Computed values

HSE06 predicts that neutral antisite zinc on the cadmium sublattice (ZnCd) in ZnCdMgO3 (C2/m, monoclinic) (36-atom cell) has a calculated largest eigenvalue gap in the neighborhood of the Fermi level of 2.241 eV and a calculated highest occupied to lowest unoccupied eigenvalue gap of 2.241 eV. MACE-MPA-0+D3(BJ) (machine-learned potential) predicts that a vanadium-for-aluminum substitution in chalcopyrite silver aluminum telluride (1 in 8) has a substitution energy of 1.33 eV. PET-OMat-S (machine-learned potential) predicts that RbCsTe3 (Cmc2_1, orthorhombic) has a volume of 45.9 Å³/atom. HSE06 predicts that GaZn2Hf2 (Cmmm, orthorhombic) (remark: doubtful: it includes the strain energy of another functional's geometry) has a formation enthalpy of -0.30 eV/atom. HSE06+D3(BJ) gives a tin-for-tantalum substitution (SnTa) in 1T-tantalum disulfide (1 in 18) a substitution energy of 2.58 eV. PBEsol+DMFT gives the (100) facet of CrHf2Si2 (P4/mbm, tetragonal) (12.8 Å film) a largest long-lived d-shell local moment in the paramagnetic state of 2.790 μ_B and a maximum equal-time d-shell moment of 3.243 μ_B. r²SCAN predicts that Ga3Nb3Ti7Sb3 (P-62m, hexagonal) has an a of 7.843 Å and a unit cell dimension c of 5.286 Å. HSE06 gives the (10-10) facet of Sc3As2S (P-3m1, trigonal) (9.8 Å film) an electronic density of states near the Fermi level (within about 0.2 eV) of 0.486 states/eV per atom.